{"compound": "ordered K0.5Rb1.5CdCl2Br2", "space_group": "Amm2", "method": "r²SCAN", "conduction-band effective mass [m₀]": 0.46}
{"compound": "Sn3S4Se2", "space_group": "C2/m", "method": "HSE06@PBE", "calculated Eg^dir [eV]": 1.735}
{"compound": "Ba4PdZn3", "space_group": "Pmm2", "system": "neutral Pd vacancy, supercell of 32 atoms", "method": "WC", "density of states within about 0.4 eV of the Fermi energy [states/eV per atom]": 0.811}
{"compound": "La3Pt2Cu4", "system": "(001) film, ~8 Å slab cut parallel to {10-11} of the hexagonal parent structure, with Au occupying the outermost Cu sites", "method": "PBEsol", "work function Φ [eV]": 3.5}